Q: What does DFT-r2SCAN give for Al1 Fe5 Y1 (Pnma, No. 62)?
A: The μ_Y is -0.28 Bohr magnetons and the μ_Al is -0.15 Bohr magnetons.

Q: What does r²SCAN+rVV10 give for Cs2 Mg1 Te6 U2 (C2/m, No. 12)?
A: The magnetisation μ0M is 0.10 T and the electron spin polarisation at εF is 100 %.

Q: What does r²SCAN+rVV10 give for Cs2Ag2Br5 (P4/mmm)?
A: The Bader volume averaged over Cs sites is 38.6 Å³, the Bader volume averaged over Ag sites is 20.9 Å³ and the Bader volume averaged over Br sites is 36.5 Å³.

Q: What does r²SCAN+rVV10 give for C6H8N10S2Zn (P-1, No. 2)?
A: The mn* at 14° to the bc-plane normal is 4.2 m₀, the electron effective mass me* at 16° to [011] is 9.3 m₀ and the electron effective mass me* at 20° to [01−1] is 26 m₀.

Q: What does DFT-r2SCAN give for Au4 Na4 Rb3 (Immm, No. 71)?
A: The reflectivity at 450 nm is 24 %, the reflectivity at 550 nm is 32 %, the reflectivity at 633 nm is 34 % and the reflectivity at 650 nm is 36 %.

Q: What does DFT-r2SCAN give for O4 Se3 Yb4 (C2/m, No. 12)?
A: The first-neighbor distance r(Yb–O) is 2.20 Å and the shortest Se–Se distance is 2.69 Å.

Q: What does DFT-r2SCAN give for Ag1 Al2 Y6 (Immm, No. 71)?
A: The plasma frequency ωp is 1.36 eV, the √⟨v_F²⟩ is 1.85 ×10⁵ m/s, the ρ·λ is 54.1 ×10⁻¹⁶ Ω m², the smallest intraband plasma frequency is 1.08 eV, the Drude plasma energy (maximum over directions) is 1.59 eV and the ρ0λ along the best axis is 40.4 ×10⁻¹⁶ Ω m².

Q: What does DFT-r2SCAN give for Ga3 Pt12 Zn1 (P4/mmm, No. 123)?
A: The occupation n_5d per Pt atom is 8.9, the band center ε_5d − EF of occupied Pt states is -3.41 eV, the occupation n_3d per Zn atom is 10, the band center ε_3d − EF of occupied Zn states is -7.02 eV, the occupation n_4s per Ga atom is 1.3 and the band center ε_4s − EF of occupied Ga states is -6.74 eV.

Task: estimate the DFT-r2SCAN result for Cu1 Ni3 Sr3 (Cmcm, No. 63).
Answer: Im ε_inter at ħω = 3 eV 11 and Im ε_inter at ħω = 5 eV 3.1

Task: estimate the DFT-r2SCAN result for Sr2Al7Sn (P-4m2).
Answer: reflectivity at 450 nm 67 %, reflectivity at 550 nm 62 %, reflectivity at 633 nm 61 % and reflectivity at 650 nm 61 %

Q: What does DFT-r2SCAN give for calcium metaphosphate (Cc, No. 9)?
A: The ΔEf is -2.70 eV per atom.
As measured, CaP2O6 (amorphous) has a formation enthalpy of -587 kcal/mol (298 K, glassy).

Task: estimate the DFT-r2SCAN result for Eu1 O8 Se2 V1 (P-1, No. 2).
Answer: occupation n_5d per Eu atom 1.1, Eu 5d-band center vs. VBM (occupied states) -3.34 eV, occupation n_4f per Eu atom 6.2, Eu 4f-band center vs. VBM (occupied states) -1.06 eV, occupation n_3d per V atom 2.9 and V 3d-band center vs. VBM (occupied states) -3.26 eV

Task: estimate the r²SCAN+rVV10 result for Gd1 H2 N1 O5 (P2_1, No. 4).
Answer: valence-band density-of-states effective mass 17 m₀, effective density of states in the valence band at room temperature 1.7e+21 per cm³ and splitting between the top valence band and the next same-spin band 0.00 eV

Task: estimate the DFT-r2SCAN result for MgHfB4 (P6/mmm) (remark: metallic, and in good metals electrons carry most of the heat).
Answer: Wiedemann–Franz estimate of κe at room temperature 100 W m⁻¹ K⁻¹, B/G ratio 1.23, longitudinal sound velocity vL 7.54 km s⁻¹, speed of sound (transverse waves) 4.71 km s⁻¹, mean sound velocity vm 5.19 km s⁻¹, Debye temperature 722 K and minimum lattice thermal conductivity 2.1 W m⁻¹ K⁻¹

Task: estimate the DFT-r2SCAN result for AgAl (P4/nmm).
Answer: silver electric field gradient (Vzz) -4.99 ×10²¹ V/m², asymmetry parameter of the electric field gradient at Ag 0.00, aluminum electric field gradient (Vzz) -1.69 ×10²¹ V/m², asymmetry parameter of the electric field gradient at Al 0.00, abs(CQ) for Al 5.99 MHz and Al NQR frequency ν_NQR (highest line) 1.80 MHz

Task: estimate the r²SCAN+rVV10 result for K2NdAcTe4 (P2/m).
Answer: hole effective mass along a 0.52 m₀, b-axis hole effective mass 0.54 m₀ and hole effective mass perpendicular to the ab plane 2.1 m₀